Computed values

PBEsol on r²SCAN+rVV10 geometries run on freestanding anatase (I41/amd) TiO2 (101) slab with 6 cation layers, 2×1, bare, 2 Sc for Ti and 1 O vacancy per cell (39 Å²), dopants in the cation layer just beneath the outermost one (remark: the same calculation in r2SCAN+rVV10 missed its lab check) finished: energy of segregation from the centre of the film (negative if favourable) = 0.087 eV per Sc